VCr (space group Pm-3m) was studied in LDA (remark: doubtful: it includes the strain energy of another functional's geometry), where its ΔE_mix vs. Im-3m V and Im-3m Cr equals -90.82 meV per atom.